Simulation summary

* ScGaSi2O7 (C2): PBEsol heat of formation -2.84 eV/atom